HSE06 run on AlN, boron on the aluminum site complexed with beryllium on the aluminum site (remark: the host may rearrange around B_Al–Be_Al(+1); another spin is within 0.1 eV) finished: total magnetization for charge state q = +1 = 2 Bohr magnetons
r2SCAN run on Sc3Ni2Si3 [Cmcm], (001) face, outermost layer ScSi, subsurface Sc finished: work function φ = 3.62 eV
r2SCAN with HSE06 band edges run on YBO2Se [Cmc21], silicon on the boron site, in the growth environment that most promotes this defect finished: defect formation energy at mid-gap = 2.52 eV
r2SCAN with HSE06 band edges run on Sr2InTaO6 [C2/m], tantalum on the indium site, in the growth environment that most promotes this defect finished: E_f(q = +2, EF = E_VBM) = -7.07 eV, E_f(q = +1, EF = E_VBM) = -2.18 eV, E_f(q = 0, EF = E_VBM) = 2.90 eV, E_f(q = -1, EF = E_VBM) = 8.03 eV
HSE06 run on GaN, cadmium on the gallium site complexed with iron on the gallium site finished: E_bind ((Cd_Ga–Fe_Ga)^• from Cd_Ga^• + Fe_Ga^×, positive = bound) = 0.38 eV, E_bind ((Cd_Ga–Fe_Ga)^× from Cd_Ga^× + Fe_Ga^×, positive = bound) = 0.35 eV, E_bind ((Cd_Ga–Fe_Ga)′ from Cd_Ga′ + Fe_Ga^×, positive = bound) = 0.07 eV
HSE06 run on Ca2TiO4 [Pnma], native titanium interstitial (remark: further charges may be stable) finished: (+4/+3) thermodynamic transition level above the valence band edge = 2.16 eV, (+4/+3) thermodynamic transition level below the conduction band edge = 3.67 eV, (+3/+2) thermodynamic transition level above the valence band edge = 3.46 eV, (+3/+2) thermodynamic transition level below the conduction band edge = 2.37 eV, (+2/+1) thermodynamic transition level above the valence band edge = 4.26 eV, (+2/+1) thermodynamic transition level below the conduction band edge = 1.57 eV
r2SCAN run on ordered crystalline InGaZnO4, germanium interstitial migration, q = +2 finished: ΔEm ([0 1 0] direction) = 1.54 eV, diffusion barrier in the (0 0 1) plane (upper limit) = 1.67 eV, migration barrier ΔEm in all three dimensions (upper limit) = 3.84 eV
r2SCAN+U run on Cu3Fe4V6O24 [P1], (01-1) face, outermost layer O, subsurface half a plane of Cu2O2 and VO2, from the bulk band edges finished: ionisation energy = 6.91 eV
r2SCAN run on β-Ga2O3 [C2/m], aluminum on the gallium site complexed with sulfur on the oxygen site (remark: the host may rearrange around Al_Ga–S_O(+4)) finished: (+4/+2) thermodynamic transition level above the valence band edge = 0.28 eV
r2SCAN+rVV10 run on La3SbSe6 [Cmc21], (111) face, outermost layer La, subsurface Se, from the bulk band edges finished: ionisation energy = 5.04 eV
r2SCAN with HSE06 band edges run on GaAs, interstitial platinum (remark: further charges may be stable) finished: N_unpaired (q = +1) = 1, N_unpaired (q = 0) = 0.00
r2SCAN+rVV10 with HSE06 band edges run on CsYCdSe3 [Cmcm], zirconium on the yttrium site, in the growth environment that most promotes this defect finished: E_f(q = +1, EF = E_VBM) = -1.08 eV, E_f(q = 0, EF = E_VBM) = 0.92 eV, E_f(q = -1, EF = E_VBM) = 3.79 eV, E_f(q = -2, EF = E_VBM) = 7.06 eV, E_f(q = -3, EF = E_VBM) = 10.67 eV
r2SCAN+U run on Ca3ZnCoO6 [C2/c], neutral vacant oxygen site, 8f position, fractional coordinates 0.13, 0.09, 0.92, oxygen-rich environment finished: defect formation enthalpy ΔHf = 1.99 eV
DD-RSH-CAM run on Na4CdU3N8 [R-3m], vacant nitrogen site, 18h position, fractional coordinates 0.15, 0.85, 0.1 finished: (+3/+2) thermodynamic transition level above the valence band edge = 0.73 eV, (+3/+2) thermodynamic transition level below the conduction band edge = 2.05 eV
r2SCAN+rVV10 with HSE06 band edges run on Sr2YAlTe5 [Cmc21], praseodymium on the yttrium site, in the growth environment that most promotes this defect finished: E_f(q = 0, EF = E_VBM) = 0.28 eV
r2SCAN with HSE06 band edges run on Al2CS [I-42d], sulfur on the aluminum site, in the growth environment that most promotes this defect finished: defect formation energy at mid-gap = 5.24 eV